{"formula": "HfMo2N4", "sg": "Pnnm", "xc": "r²SCAN", "formation energy [eV per atom]": -1.1}
{"formula": "RbK₂Na₉Bi₄", "sg": "P4/mmm, #123", "xc": "r2SCAN+rVV10", "formation energy [eV per atom]": -0.5}
{"formula": "Cs2KCuSiTe4", "sg": "P212121", "xc": "r²SCAN", "formation energy [eV per atom]": -0.8}
{"formula": "MgAu₂O₄", "sg": "I4₁/a, #88", "xc": "r²SCAN", "formation energy [eV per atom]": -1.0}
{"formula": "Ni3Be2Si2", "sg": "R3m", "xc": "r²SCAN", "formation energy [eV per atom]": -0.5}
{"formula": "MgCd2Sb2", "sg": "P42/nmc", "xc": "r²SCAN", "formation energy [eV per atom]": -0.2}
{"formula": "BiSbAsTe₃SI", "sg": "Pm, #6", "xc": "rev-vdW-DF2", "formation energy [eV per atom]": -0.2}
{"formula": "LiTiPtGa", "sg": "F-43m", "xc": "HSE", "formation energy [eV per atom]": -0.9}
{"formula": "TiNiCu3", "sg": "Cm", "xc": "r²SCAN", "formation energy [eV per atom]": -0.2}
{"formula": "NaCl-type lanthanum monotelluride", "xc": "r²SCAN", "formation energy [eV per atom]": -1.8, "experiment": "formation enthalpy = -279.2 kJ/mol (298 K, Knudsen effusion mass spectrometry)"}
{"formula": "lithium borocarbide", "sg": "P6₃/mmc, #194", "xc": "HSE", "formation energy [eV per atom]": -0.4}
{"formula": "Sb₃O₃(BO₃)", "sg": "P1̄, #2", "xc": "HSE", "formation energy [eV per atom]": -1.6}